Calculated properties

Crystal, Symmetry, System, Functional, Remark, Result
near-interfacial Al atom occupying one Si site in a stack of SiO2 on the polar planes of 4H-SiC, -, "interface 1 (SiO2 on the silicon face, (0001), of 4H-SiC), 3.2 Å into the 4H-SiC", HSE, one site in one model; shallow levels aren't counted, stable charge with the Fermi level at the VBM of 4H-SiC 0.00 e; stable charge with the Fermi level at the CBM of 4H-SiC -1 e
AuAl, No. 11, "N at a vacancy of Au near Au on Al's site, replacing one 2e Al atom whose nearest neighbor is Au at 2.59 Å, cell with β = 92°", r²SCAN, may depend on the cell's size; probably only metastable against splitting into two defects, relaxation volume (240-site supercell) -1.1 Å³; distance from the defect atom to the nearest Al atom 1.85 Å; Bader charge of the N defect atom -2.18 e
bond-breaking step that turns adsorbed SiF3 into adsorbed SiF2 plus fluorine adatom on Co/Si-terminated CoSi2(110), -, -, RPBE//rev-vdW-DF2, not checked against measurements, reaction energy (each species adsorbed separately) 0.44 eV
"bare WC(0001), ending in W", -, "ordered monolayer of the phosphonic acid C12H27O3P (R-PO(OH)2 → RPO3H* + ½ H2, R = dodecyl), Γ = 4.55 molecules nm⁻², 1/cell", BEEF-vdW on rev-vdW-DF2 geometries, this kind of calculation missed its lab check; such changes were mostly too negative, change in work function on coating -2.77 eV
surface-fluorinated bixbyite In2O3(111) (F coverage: 3.4 atoms/nm²), -, "ligand transfer F* + AlCl(CH3)2 → CH3* + AlFCl(CH3), which hands CH3 to a top In atom (originally bonded to 3 O and 3 F; already with 2 CH3 in place of as many F; already 2.7 Å from its original site), surface unit cell of 1.78 nm²", ωB97M-V//r2SCAN+rVV10, not checked against measurements; the reagent may bind far more strongly at the surface's O, adsorption energy before reaction (negative if bound) -2.53 eV
adsorbate-free β-Si3N4(0001), -, "C atom (bonded to H and 2 C, and to Si of the surface) of intact adsorbed HfCp(NMe2)3, adsorbate coverage of 0.67 per nm²", PBEsol ΔSCF on r2SCAN+rVV10 geometries, "not checked against measurements; the surface is metastable, as it has a lower form; partly dissociated, with a bond stretched by over 18%; at best metastable, as a reacted form is lower", "core-level C 1s binding-energy shift (relative to C bonded to H, 2 C and Hf in gaseous HfCp(NMe2)3) 0.06 eV"
aqueous-phase silicon–nitrogen bond hydrolysis assisted by H3PO4 in silicon nitride modeled as the Si(NH2)F2-N(SiH3)2 cluster, -, "microsolvated by 3 extra waters, 1 mol/L etchant, associative route", LC-ωPBE-D3(BJ)/SMD//B3LYP-D4, "this method missed its lab check; probably overstates the barrier, as another protonated group would leave first; another of the molecules may react from a side branch more easily; ωB97M-V's Si-N barriers are far below those from measured etch rates", "Gibbs energy barrier at 25 °C (largest rise from the reactants or any minimum reached first) 53.8 kJ/mol; log10 of the Eyring rate per bond in s⁻¹ (25 °C, 1 mol/L of etchant) 3.4"
CH2 adsorbed on Rh(111) precovered with 2.5 Me-amd per nm², -, "1.57 nm² cell, Me-amd: N,N'-dimethylacetamidinate", r2SCAN+rVV10//rev-vdW-DF2, the same calculation in rev-vdW-DF2 missed its lab check on clean surfaces; the slab's lower magnetic state isn't used, formation energy (against CH4(g) and H2(g)) 0.70 eV
"Pt/Ru(0001) (single adatom, 1.5% biaxial tensile strain)", -, -, transition-state theory on PBEsol with r2SCAN+rVV10's prefactor, not checked against measurements, rate per path of hopping in the easiest direction (25 °C) 2.7e+06 s⁻¹; rate per path of hopping in the easiest direction (100 °C) 4.1e+07 s⁻¹; rate per path of hopping in the easiest direction (250 °C) 9.3e+08 s⁻¹; rate per path of hopping in the easiest direction (400 °C) 5.2e+09 s⁻¹
gaseous PtCl(CO)2, -, name: dicarbonylchloroplatinum, binary-encounter-Bethe (BEB) theory on G0W0 levels//ωB97X-D3(BJ), not checked against measurements, total electron-impact ionization cross section at 70 eV 15.5 Å²; total electron-impact ionization cross section at 100 eV 15.4 Å²; total electron-impact ionization cross section at 200 eV 12.6 Å²; total electron-impact ionization cross section at 500 eV 7.63 Å²; total electron-impact ionization cross section at 1000 eV 4.68 Å²
clean (100)-oriented TiN surface, -, "surface Ti atom (bonded to 5 N, and to Cl of the adsorbate; level with the adsorbate-free surface's top heavy atom; one of 3 alike) beside intact adsorbed MoOCl4, adsorbate coverage of 0.86 per nm²", r2SCAN ΔSCF on r2SCAN+rVV10 geometries, "its lab check passed, but had no case like this; partly dissociated, with a bond stretched by over 18%; may be in another magnetic state; may include a change of magnetic state", core-level Ti 2p3/2 binding-energy shift (relative to the substrate's own line) -0.74 eV; final-state (screening) part of the Ti 2p3/2 shift (relative to the substrate's own line) -1.11 eV
"Si(100)-2×1 surface saturated with H–Si–Si–OH dimers, all oriented the same way within a row", -, "C atom (in a molecule with no bond to the surface; bonded to 3 H and O) of intact adsorbed SiMe3(OMe), adsorbate coverage of 0.85 per nm²", r2SCAN on r2SCAN+rVV10 geometries, "the surface is metastable, as it has a lower form", "Bader charge of C (ground state) 0.54 e; Bader charge of C (with the core hole, counting its charge) -0.55 e; adsorbate's gain of Bader electrons with the core hole (which overstates the charge transfer) 0.07"